Within LAK on r²SCAN geometries, an In atom (neighbours O at 2.10, 2.11, 2.14 and 2.15 Å; H at 1.86 Å; nearest metal Zn at 3.03 Å; 1.86 Å from the defect) at interstitial H (charge -1; as H on metal; nearest metals In at 1.9 Å, In at 2.3 Å, Ga at 3.2 Å, In at 3.2 Å and In at 3.3 Å) in underdense amorphous InGaZnO4 of density 5.53 g/cm³ (remark: such values missed their lab check, which had only other elements; a learned potential made the glass; usually not the lowest form at this charge) is found to have an indium-115 quadrupolar coupling C_Q of -108 MHz and an asymmetry η_Q of the quadrupole coupling tensor of 0.48.